r2SCAN+rVV10 predicts that MoSi₂(001) [I4/mmm]/AlGaN₂(010) [Pmc2₁] [wurtzite (10-10)] has a shortest distance across of 1.81 Å and an interface dipole of 0.625 eV.
r2SCAN+rVV10 predicts that YMg(100) [Pm3̄m]/ZnS(100) [F4̄3m], fit 2 has a shortest distance across of 2.54 Å and an interface dipole of -2.67 eV.
r2SCAN+rVV10 gives Ti₅Te₄(110) [I4/m]/BaS(100) [Fm3̄m] a shortest distance across of 2.53 Å and an interface dipole of 1.13 eV.
r2SCAN+rVV10 gives WSi₂(101) [I4/mmm]/ZnGeP₂(110) [I4̄2d] a shortest distance across of 2.25 Å and an interface dipole of 0.424 eV.
r2SCAN+rVV10 gives In(101) [I4/mmm]/Rb₂PtCl₆(111) [Fm3̄m] a shortest distance across of 2.81 Å and an interface dipole of -0.970 eV.
r2SCAN+rVV10 gives ScSe(100) [Fm3̄m]/K₂S(110) [Fm3̄m], fit 2 a shortest distance across of 2.61 Å and an interface dipole of 1.83 eV.
r2SCAN+rVV10 predicts that PdCu₃(110) [Pm3̄m]/AgI(110) [F4̄3m] has a shortest distance across of 2.59 Å and an interface dipole of -1.64 eV.
r2SCAN+rVV10 predicts that TiSi₂(001) [Fddd]/BaSnO₃(110) [Pm3̄m], fit 2 has a shortest distance across of 1.68 Å and an interface dipole of -0.973 eV.